BeCu(110) surface (Pm3̄m), 9.4 Å thick layer; PBEsol; surface energy: 2.1 J m⁻²
SrHOBr(112̄0) surface (P6₃mc), 6.2 Å thick layer; MS-PBEl (remark: doubtful: it includes the strain energy of another functional's geometry); surface energy: 0.3 J m⁻²
MgCdZn4O6 (C2/m), (100) surface, 19.5 Å film; PBEsol; surface energy: 0.9 J m⁻²
Mg₄Au₃Ga(110) surface (P4/mmm), 6.9 Å thick layer; r²SCAN+SOC (remark: doubtful: it includes the strain energy of another functional's geometry); surface energy: 0.8 J m⁻²
Ag2CuSnSe4 (I-42m), (100) surface, 8.5 Å film; HSE06 (remark: doubtful: it includes the strain energy of another functional's geometry); surface energy: 0.5 J m⁻²
SrSnF6 (Fm-3m), (001) surface, 4.4 Å film; SCAN+rVV10 (remark: doubtful: it includes the strain energy of another functional's geometry); surface energy: 0.4 J m⁻²
Sr2MgAu (P4/mmm), (110) surface, 13.4 Å film; r²SCAN+SOC (remark: doubtful: it includes the strain energy of another functional's geometry); surface energy: 0.5 J m⁻²
CaMoO₄(110) surface (I4₁/amd), 5.2 Å thick layer; PET-OMat-S (machine-learned potential); surface energy: 0.4 J m⁻²